formula & space group & system & theory & E_PBE − E_PBE(lower structure in the trial's report) [meV/atom] \\
\hline
NiTiSi & #189 & compare: structure & PBE against the same structure & 39 \\
CsYCdTe3 & R3m & compare: structure & PBE against the same structure & 37 \\
Bi2Pd & #58 & compare: structure & PBE against the same structure & 59 \\
IrTaSi & #216 & compare: structure & PBE against the same structure & 87 \\
Co3O4 (tricobalt tetroxide) & #65 & compare: structure & PBE against the same structure & 43 \\
IrHfSi & #189 & compare: structure & PBE against the same structure & 32 \\
Li3NbO4 & P2/c & compare: structure & PBE against the same structure & 5 \\